| formula | symmetry | experiment | functional | formation energy per atom [eV atom⁻¹] |
|---|---|---|---|---|
| Li2Fe5S8 | #3 | - | r2SCAN | -0.7 |
| Ba3Sn2O7 | I4/mmm | - | r2SCAN | -2.6 |
| TlI | #87 | TlI (Cmcm): formation enthalpy = -123.8 kJ/mol (298 K) | r²SCAN+rVV10 | -0.6 |
| KAu2F7 | #15 | - | r2SCAN | -1.6 |
| Os2SbAsTe2 | #4 | - | r2SCAN | -0.2 |
| CoIr2Pd2 | #166 | - | r2SCAN | 0.0 |
| Ca2Ni3Ge2Si2 | #63 | - | r2SCAN | -0.6 |
| ScCrVO7 | R3 | - | r²SCAN+U | -2.5 |